{"compound": "SrNb2Se4", "space_group": "Pbcn", "system": "(100) surface", "method": "r²SCAN+rVV10", "remark": "may be polar", "surface energy [J/m²]": 1.12}
{"compound": "CaMg4Se5", "space_group": "I4/m", "method": "r²SCAN+rVV10", "incompressibility [GPa]": 64}